HSE06 run on Ca27(SeO)(O2)26 [I4mm] finished: computed band gap including spin-orbit coupling = 3.57 eV
r²SCANh run on Ag8Hf4(AsO4)(PO4)7 [P1, triclinic] finished: computed band gap including spin-orbit coupling = 3.17 eV, mass density = 5.35 g/cc, formation energy with respect to competing phases = 43 meV atom⁻¹